DFT results

In3GaAl2As5P (#8); r2SCAN; onset of strong absorption (10 per μm) 2.255 eV; reflectance at 589 nm 34.20 %; refractive index at 589 nm 3.787; extinction coefficient at 589 nm 0.327; refractive index at 193 nm 1.340; extinction coefficient at 193 nm 2.688
Sr2HfPtO6 (Fm-3m), at 2.5 GPa; r2SCAN; onset of strong absorption (10 per μm) 4.231 eV; reflectance at 589 nm 15.91 %; refractive index at 589 nm 2.327; extinction coefficient at 589 nm 0.000; refractive index at 193 nm 2.489; extinction coefficient at 193 nm 1.224